First-principles data

Hole carriers in tetragonal Dy₂O₂Te (I4/mmm) was studied in r2SCAN + spin-orbit coupling, where its highest power factor normalised by the relaxation time at 300 K equals 37 ×10¹⁰ W/(m K² s), its highest power factor normalised by the relaxation time at 600 K equals 81 ×10¹⁰ W/(m K² s) and its highest power factor normalised by the relaxation time at 900 K equals 120 ×10¹⁰ W/(m K² s).
Within r2SCAN+rVV10, orthorhombic TaNiS₅ (Cmcm) is found to have a Ni RMS displacement per axis at 298 K of 0.082 Å, a Ta RMS displacement per axis at 298 K of 0.077 Å and a S RMS displacement per axis at 298 K of 0.092 Å.